Computed values

MgSbS2I (space group C2/m); r²SCAN; enthalpy of formation -0.92 eV/atom
BeCd2HgSe4 (space group Pmm2); GGA-PBEsol; G_H 19.57 GPa; Hill Young's modulus E_H 52.54 GPa; Poisson's ratio (Voigt–Reuss–Hill average) 0.342; polycrystalline P-wave velocity 3.615 km/s; transverse sound velocity v_t of the polycrystalline aggregate 1.771 km/s
KNaBaSn (space group F-43m); BLYP+D3(BJ); enthalpy of formation -0.51 eV/atom
ordered BaSe0.25Te0.75 (space group Pmmm); BLYP (remark: doubtful: it includes the strain energy of another functional's geometry); enthalpy of formation -1.97 eV/atom